First-principles data

Pd2Si (space group P-62m), N trapped at a vacancy of Pd, the lowest of the inequivalent Pd sites, N next to 2 Si | r2SCAN+rVV10 on rescaled r2SCAN geometries (remark: not checked against measurements) | binding energy Eb between the vacancy and the N interstitial (zero-point vibrations omitted, positive if binding is favourable): 0.60 eV | vacancy trap binding energy for the nitrogen interstitial (attraction positive, r2SCAN ZPVE included): 0.59 eV
Ni (space group Fm-3m, no. 225), N–vacancy complex, FM, N coordinated by 5 Ni | r2SCAN on rescaled RPBE geometries (remark: not checked against measurements; this functional tends to overestimate metals' moments) | binding energy Eb between the vacancy and the N interstitial (zero-point vibrations omitted, positive if binding is favourable): 0.51 eV | ZPE-corrected binding energy Eb between interstitial N and the vacancy (RPBE ZPE, positive when binding is favourable): 0.51 eV
Zr (space group P63/mmc, no. 194), N–vacancy complex, nearest neighbors of N: 5 Zr | PBEsol on rescaled r2SCAN geometries (remark: not checked against measurements; a site further from the vacancy may bind it more) | binding energy Eb between the vacancy and the N interstitial (zero-point vibrations omitted, positive if binding is favourable): -0.55 eV | vacancy trap binding energy for the nitrogen interstitial (attraction positive, r2SCAN ZPVE included): -0.54 eV
Si2Ti (space group Fddd, no. 70), N at a vacancy trap on the Ti sublattice, nearest neighbors of N: 2 Si | r2SCAN+rVV10 on rescaled r2SCAN geometries (remark: not checked against measurements) | binding energy Eb between the vacancy and the N interstitial (zero-point vibrations omitted, positive if binding is favourable): 0.70 eV | vacancy trap binding energy for the nitrogen interstitial (attraction positive, r2SCAN ZPVE included): 0.71 eV
Pd (space group Fm-3m, no. 225), N–vacancy complex, nearest neighbors of N: 5 Pd | RPBE on rescaled r2SCAN geometries (remark: not checked against measurements; run without spin, though r2SCAN would give the crystal moments) | binding energy Eb between the vacancy and the N interstitial (zero-point vibrations omitted, positive if binding is favourable): 0.33 eV | vacancy trap binding energy for the nitrogen interstitial (attraction positive, r2SCAN ZPVE included): 0.35 eV